DFT results

## Mn$_3$Ni$_8$Pt (P4/mmm), +3.6% biaxial strain in (001), no Poisson relaxation
DFT (PBE) results
magnetization M: 1.3 μB per atom

## Sr2TiRuO6 (P4/mmm), -1.5% biaxial strain in the (001) plane
DFT (PBEsol) results
remark: doubtful
magnetization M: 0.1 μB per atom